Simulation summary

a short-circuited TiN(111)/Hf$_{0.5}$Zr$_{0.5}$O$_{2}$(001)/TiN(111) capacitor with a polar Pca2_1 film and Ti-terminated electrodes (8 cation planes thick, ordered alloy, rock-salt TiN strained to fit the film, abrupt single-domain model, polarization counted from cubic fluorite, with 1/2 O removed and 1/2 N added for each outermost cation at its top interface, polarized toward the top interface) was studied in r2SCAN+rVV10 (remark: not checked against measurements; the film became distorted at an interface; the reference film became distorted at an interface; includes any change in the interface's reconstruction), where its energy change from the stoichiometric interface (relative to O2 and N2 at 0 K, uncorrected) equals 1.78 eV per O replaced.
a shorted capacitor of polar (Pca21) ZrO2 (111) between Ru(0001) electrodes (6 cation planes thick, hcp Ru strained to fit the film, abrupt single-domain model, polarization counted from cubic fluorite, with 1/2 O removed and 1/2 N added for each outermost cation at its top interface, polarized toward the top interface) was studied in PBEsol with a finer k-mesh on r2SCAN+rVV10 geometries (remark: not checked against measurements; includes any change in the interface's reconstruction), where its energy change from the stoichiometric interface (relative to O2 and N2 at 0 K, uncorrected) equals 1.69 eV per O replaced.